Within LAK, PdPtGeSi (Pmn2_1, No. 31) (remark: doubtful: it includes the strain energy of another functional's geometry) is found to have an enthalpy of mixing ΔH_mix from the Pmn21 end members Pd2GeSi and Pt2GeSi of -24.96 meV atom⁻¹.
Within PET-OMat-S (machine-learned potential), Mg4Si3GeN8 (P1) is found to have an isotropic shear modulus μ (Hill approximation) of 101.4 GPa, a Young's modulus (Voigt–Reuss–Hill average) of 251.9 GPa, a largest normal-mode wavenumber at the simulation cell's Brillouin-zone center of 900.5 cm-1, an enthalpy of mixing ΔH_mix from the Pna21 end members MgGeN2 and MgSiN2 of 4.116 meV atom⁻¹, a polycrystalline Poisson's ratio ν (Hill average) of 0.242 and an isotropic aggregate VP of 9.352 km s⁻¹.
Within PBE+D3, a neutral silicon vacancy defect (v(Si)) (site 2 of 2) in GeSi3O8 (C2, No. 5) (24-atom cell, from the pure elements) (remark: doubtful: it includes the strain energy of another functional's geometry) is found to have an energy of formation of 14.7 eV.
The (110) surface of Nb4TiN5 (I4/mmm, No. 139) (4.4 Å film) was studied in r2SCAN, where its D(E) averaged from about 0.2 eV below to about 0.2 eV above EF equals 0.563 states/eV per atom.